Calculated properties

When the reaction HCHO* → HCO* + H* on Ir(111) precovered with 1.9 (Cp) per nm² (1.61 nm² cell) is calculated with optB88-vdW//rev-vdW-DF2 (remark: the same calculation in rev-vdW-DF2 missed its lab check on clean surfaces' barriers; the layer has a lower arrangement that the search missed; the saddle is mainly another motion than the bond's breaking), the energy barrier for the surface reaction from the adsorbed initial state is 0.17 eV and the reverse barrier referenced to the products adsorbed separately is 0.73 eV.